First-principles data

| formula | space group | system | method | remark | substitution energy E_sub [eV] |
|---|---|---|---|---|---|
| sulphotsumoite (Bi₃Te₂S) | - | substitutional Ti impurity at the Bi site (TiBi) (next to 3 Bi), on 1 of 18 sublattice sites | rVV10 | - | 1.28 |
| CoTe | P4/nmm | Au substituting for Co, 1 in 16 | rVV10 | - | 0.73 |
| scandium iridium germanide Sc₄Ir₇Ge₆ | Im3̄m, no. 229 | substitutional W impurity at the Sc site (WSc), on 1 of 8 sublattice sites | hybrid DFT (HSE06) | - | 4.45 |
| Pd-Sn compound PdSn₄ | C2/m, no. 12 | substitutional Pb impurity at the Sn site (PbSn) (site 3 of 3), on 1 of 24 sublattice sites | DFT (PBEsol) | - | 0.24 |
| In₅GaSe₄S₂ | P3m1, no. 156 | substitutional Cl impurity at the S site (ClS) (site 2 of 2), on 1 of 6 sublattice sites | r2SCAN+D4 | - | 0.92 |
| Ba2Se3S | P1 | As substituting for Se (site 2 of 3), 1 in 18 | hybrid DFT (HSE06) | - | 1.44 |
| Nb5Si3 | Fmmm | Ir substituting for Si (10-fold site), 1 in 12 | r2SCAN+SOC | doubtful: it includes the strain energy of another functional's geometry | 1.15 |
| Mg3MoO6 | R3 | Li substituting for Mg (site 1 of 3), 1 in 21 | DFT (r2SCAN) | - | 3.66 |